Crystal; Symmetry; System; Theory; Remark; Result; expt.
monoclinic Sc2O3; -; neutral v_Sc center (site 3 of 3), 45-atom simulation cell; DFT-PBE; -; "mean outward displacement of first-shell atoms from the defect site 0.177 Å; maximum host-atom displacement 0.302 Å"; -
perovskite-type Rh3LaB; -; C_B center, 1/8 substitution; DFT (r2SCAN); doubtful; DOS within ~0.4 eV of EF 0.480 states/eV per atom; -
SrCuP; P63/mmc; neutral Cu interstitial, 24-atom cell; DFT-PBEsol; -; maximum host-atom displacement 0.436 Å; -
ordered PtS0.75Se1.25; P3m1; P_S center (site 1 of 3), 1/9 substitution; PET-OMat-S (machine-learned potential); doubtful: it includes the strain energy of another functional's geometry; substitution energy E_sub 0.28 eV; -
pyrite-type PdSe2; -; (110) slab, slab thickness = 6.7 Å; DFT-PBEsol; -; DOS within ~0.2 eV of EF 0.580 states/eV per atom; -
ScAlN2; R-3m; (11-20) surface, 6.1 Å film; SCAN; -; computed minimum direct energy gap 2.008 eV; -
Sn2Ru; I4/mcm; (101) slab, slab thickness = 6.4 Å; DFT-PBEsol; -; DOS within ~0.2 eV of EF 0.701 states/eV per atom; -
Sn2Rb2O3; R-3m; -; r2SCAN+D3(BJ); -; computed Eg 1.11 eV; -
ordered PtGe0.5Si0.5; P2_1/m; -; PET-OMAD-S (machine-learned potential); -; lowest optical-branch frequency at the BZ center (negative for an imaginary mode) 31.05 cm^-1; -
ordered Mg0.25Zn0.75O; P3m1; Cu_Mg center, 1/4 substitution; DFT (r2SCAN); -; "a 3.252 Å; unit-cell edge length c 10.35 Å; average nearest-neighbor distance at the 4-coordinate dopant site 1.980 Å; atomic volume change ΔΩ/Ω0 -0.085 %"; -
diamond cubic Si; -; -; Tersoff (force field); -; maximum phonon frequency at Γ (simulation cell) 626.8 cm^-1; -
GeSi2N4; Cc; neutral v_Ge center, 28-atom supercell, referenced to the pure elements; PBE+D3(BJ); doubtful: it includes the strain energy of another functional's geometry; formation energy 7.68 eV; -
CdPbI4; P3m1; neutral Cd_Pb center, 24-atom simulation cell; PBE+D3(BJ); -; "mean outward displacement of first-shell atoms from the defect site -0.183 Å; maximum host-atom displacement 0.186 Å"; -
B1 YAs; -; (001) slab, slab thickness = 14.6 Å; DFT-PBE; -; E_vac − EF 4.02 eV; -
MoW3Te8; Pm; neutral W vacancy (site 1 of 3), 24-atom cell; optB88-vdW; -; DOS within ~0.4 eV of EF 0.462 states/eV per atom; -
rhombohedral Bi; -; (0001) slab, slab thickness = 15.5 Å; PBEsol+SOC; doubtful: it includes the strain energy of another functional's geometry; surface energy 0.26 J/m^2; Bi (phase not stated): mean surface energy = 0.55 J/m² (523 K, approximate value)